First-principles data

According to LDA, a 2D Ga2S3 monolayer of the α-In2Se3 structure type (at +1% biaxial strain, in a form with sixfold metals and the middle anion centred (AbCaB), on the polar form's lattice) (remark: not checked against measurements) has an energy relative to the polar form of 368.67 meV per 5-atom cell.

According to r2SCAN, single-layer In2Se3 (α-In2Se3 prototype) (at -1% biaxial strain, in a form with sixfold metals and the middle anion moved along a lattice vector, on the polar form's lattice) (remark: not checked against measurements) has an energy relative to the polar form of 31.05 meV per 5-atom cell.

At the r2SCAN level, a 2D Ga2Se3 monolayer of the α-In2Se3 structure type (at +2% biaxial strain, in a form with sixfold metals and the middle anion moved along a lattice vector, on the polar form's lattice) (remark: not checked against measurements) shows an energy relative to the polar form of -25.63 meV per 5-atom cell.

At the LDA level, an α-In2Se3-type monolayer of In2S3 (in a form with sixfold metals and the middle anion moved towards a lower metal, on the polar form's lattice) (remark: not checked against measurements) shows an energy relative to the polar form of -48.70 meV per 5-atom cell.